## AsBSi (space group Imm2)
HSE06 with spin-orbit coupling where it matters, at 300 K results
density-of-states mass of the electrons in HSE06: 1.18 mₑ